Calculated properties

Ca6SnSiO2 in Fm-3m was studied in AM05, where its ΔH_mix relative to Ca3SiO (Imma) and Ca3SnO (Imma) equals 6.283 meV atom⁻¹.